Computed values

vdW-DF3-opt2 gives a (100) film of HfZrMo (about 8 Å thick, with Sc for the outermost Zr) a near-Fermi-level density of states (DOS, window half-width ≈ 0.2 eV) of 1.386 states/eV per atom. PBEsol gives Sc4PAsBi2 (Imma) a V/N of 22.5 A^3/atom.